crystal & symmetry & case & method & remark & result \\
\hline
HfZr4CN4 & Imm2 & (010) surface, 6.8 Å film & hybrid DFT (HSE06) & - & calculated band gap 0.00 eV \\
Ba$_3$Sr$_2$CaPd$_3$Ag$_3$ & C2 & - & DFT (LDA) & doubtful: it includes the strain energy of another functional's geometry & formation energy -0.38 eV/atom \\